First-principles data

crystal	space group	system	method	remark	result	observed
Fe-Co-Ni compound Fe7Co4Ni3	P4/mmm, #123	-2.25% uniaxial strain parallel to [001]	PBE	-	electronic DOS in a window of about ±0.4 eV centered on the Fermi energy 1.016 states/eV per atom; spin polarization near the Fermi level -66.66 %; max. atomic spin moment ms 2.709 Bohr magnetons	-
L12 Pd3Pt	-	-	PBE	-	mean atomic volume 15.3 Å³/atom	-
SiSn	Cm, #8	biaxially strained by +2% in the (010) plane, cell otherwise fixed	PBEsol	-	mean nearest-neighbor separation 2.547 angstrom; minimum distance from Si to its nearest neighbors 2.443 angstrom; maximum first-shell bond length around silicon 2.744 angstrom	-
cadmium iron oxide (CdFeO2)	P4/mmm, #123	-	LDA	without LO-TO splitting	highest-frequency Γ mode without LO–TO splitting 610 cm⁻¹	-
CuAu-ordered InGaSb2	-	-	r2SCAN0	-	computed min. direct gap 0.847 eV	Ga0.5In0.5Sb (alloy, F-43m): band gap 0.34 eV
Sn5CuO6	Pm	-	rSCAN	-	electronic DOS in a window of about ±0.4 eV centered on the Fermi energy 0.170 states/eV per atom	-
delta′-NbN	P63/mmc	+0.8% biaxial strain in the (0001) plane	PBEsol	-	electronic DOS in a window of about ±0.2 eV centered on the Fermi energy 0.213 states/eV per atom; average Fermi velocity 4.768 10⁵ m/s; strain energy 3.019 meV atom⁻¹; mean in-plane stress (negative in compression) 5.813 GPa	-
Hg6S2SeTe3	Cm, #8	ε_biax = -1% in the (001) plane	LDA	-	mean atomic volume 29.3 Å³/atom	-
indium gallium aluminum oxide (InGaAl2O6)	Cm, #8	-	PBEsol	-	ΔHf -2.41 eV atom⁻¹	-
hafnium nitride	P63/mmc, #194	at 10 GPa	LDA	-	electronic DOS in a window of about ±0.2 eV centered on the Fermi energy 0.245 states/eV per atom	-
ZnHgSeTe	R3m, #160	-	MACE-MPA-0+D3(BJ) (machine-learned potential)	-	bulk modulus B 46 GPa	-
calcium titanium cobalt oxide (Ca2TiCoO6)	P4/mmm, #123	-	PBEsol	doubtful	max. atomic spin moment ms 1.131 Bohr magnetons	-